Simulation summary

BEEF-vdW run on YPt2GaGe (space group P4/nmm), (100) surface, 8.3 Å film (remark: doubtful: it includes the strain energy of another functional's geometry) finished: surface energy = 1.08 J/m²
WC run on Mg6Pt2Ag (10-10) surface (space group P-3m1), film 4.0 angstroms in thickness (remark: doubtful: it includes the strain energy of another functional's geometry) finished: surface energy = 1.14 J/m²
MACE-MPA-0 (machine-learned potential) run on TaW3 (010) surface (space group Immm), film 9.0 angstroms in thickness finished: surface energy = 3.16 J/m²
r2SCAN run on K2CdCl4 (100) surface (space group C2/m), film 17.2 angstroms in thickness finished: surface energy = 0.23 J/m²
r2SCAN run on Pb3SnSSe3 (space group Cm), (010) surface, 6.4 Å film finished: surface energy = 0.43 J/m²
r2SCAN+SOC run on rock-salt RuH (110) surface, film 7.0 angstroms in thickness (remark: doubtful: it includes the strain energy of another functional's geometry) finished: surface energy = 2.41 J/m²
HISS+SOC run on SrMg2O3 (space group Immm), (100) surface, 5.0 Å film (remark: doubtful: it includes the strain energy of another functional's geometry) finished: surface energy = 1.68 J/m²
MS-PBEl run on InGaSb2 (space group I-42d), (110) surface, 13.4 Å film (remark: doubtful: it includes the strain energy of another functional's geometry) finished: surface energy = 0.43 J/m²
rev-vdW-DF2 run on YFeSi (space group P4/nmm), (100) surface, 12.0 Å film (remark: doubtful: it includes the strain energy of another functional's geometry) finished: surface energy = 1.94 J/m²
PET-OMat-S (machine-learned potential) run on Ru4Ni3 (001) surface (space group C2/m), film 22.8 angstroms in thickness finished: surface energy = 2.46 J/m²
SevenNet-0 (machine-learned potential) run on Mn6Co5Ni (001) surface (space group Immm), film 12.0 angstroms in thickness finished: surface energy = 1.35 J/m²
PBEsol run on AgSn5 (100) surface (space group Cmmm), film 7.5 angstroms in thickness finished: surface energy = 0.46 J/m²
PBEsol run on TiMnSb (001) surface (space group P4/nmm), film 6.0 angstroms in thickness finished: surface energy = 0.68 J/m²
AM05 run on Au2Ag8In (space group C2/m), (001) surface, 12.5 Å film (remark: doubtful: it includes the strain energy of another functional's geometry) finished: surface energy = 1.38 J/m²
r2SCAN run on K2SCl4Br2 (101) surface (space group I4/m), film 5.7 angstroms in thickness finished: surface energy = 0.09 J/m²
MACE-MPA-0 (machine-learned potential) run on La2Pd2Ge (space group P4/mbm), (101) surface, 10.6 Å film finished: surface energy = 0.85 J/m²
HSE06 run on Pd2Cu3Ga8 (010) surface (space group Cmmm), film 18.4 angstroms in thickness (remark: doubtful: it includes the strain energy of another functional's geometry) finished: surface energy = 1.09 J/m²
r2SCAN+rVV10 run on Ir2NiCu2Al5 (010) surface (space group Amm2), film 6.3 angstroms in thickness (remark: doubtful: it includes the strain energy of another functional's geometry) finished: surface energy = 1.76 J/m²
r2SCAN run on RbLiCd3O4 (010) surface (space group Cm), film 3.7 angstroms in thickness (remark: doubtful: it includes the strain energy of another functional's geometry) finished: surface energy = 0.57 J/m²
PBEsol run on SrCaHgP2 (010) surface (space group Cmc2_1), film 8.3 angstroms in thickness finished: surface energy = 0.82 J/m²
r2SCAN+rVV10 run on Li4SrBi2 (space group R-3m), (11-20) surface, 4.8 Å film finished: surface energy = 0.63 J/m²
PET-MAD-S 1.6 (machine-learned potential) run on BaZnP (010) surface (space group C2/m), film 12.5 angstroms in thickness finished: surface energy = 0.74 J/m²
HSE12s run on NiCu3 (001) surface (space group Pmmn), film 8.6 angstroms in thickness (remark: doubtful: it includes the strain energy of another functional's geometry) finished: surface energy = 1.37 J/m²
r2SCAN+D3(BJ)+SOC run on PtCu3 (space group I4/mmm), (100) surface, 7.4 Å film (remark: doubtful: it includes the strain energy of another functional's geometry) finished: surface energy = 2.42 J/m²
PBEsol run on CaNiSi3 (100) surface (space group I4mm), film 4.0 angstroms in thickness finished: surface energy = 1.24 J/m²
N12-SX run on BeAg2SnSe4 (100) surface (space group I-4), film 14.7 angstroms in thickness (remark: doubtful: it includes the strain energy of another functional's geometry) finished: surface energy = 0.72 J/m²
sX-LDA run on Mg2Cd3S3Te2 (11-20) surface (space group R3m), film 4.3 angstroms in thickness (remark: doubtful: it includes the strain energy of another functional's geometry) finished: surface energy = 0.35 J/m²
HSE03 run on La2Cu2O5 (space group Pbam), (100) surface, 8.1 Å film (remark: doubtful: it includes the strain energy of another functional's geometry) finished: surface energy = 1.42 J/m²
AM05 run on MnCu2In (space group Fm-3m), (110) surface, 8.6 Å film finished: surface energy = 1.54 J/m²
HSE06 run on AgSnBi (100) surface (space group I4mm), film 6.7 angstroms in thickness (remark: doubtful: it includes the strain energy of another functional's geometry) finished: surface energy = 0.42 J/m²
PET-OMat-S (machine-learned potential) run on Pb3SnSe3Te (110) surface (space group P4mm), film 12.6 angstroms in thickness finished: surface energy = 0.12 J/m²
HSE06 run on YbPb (space group P4/mmm), (110) surface, 5.0 Å film (remark: doubtful: it includes the strain energy of another functional's geometry) finished: surface energy = 0.49 J/m²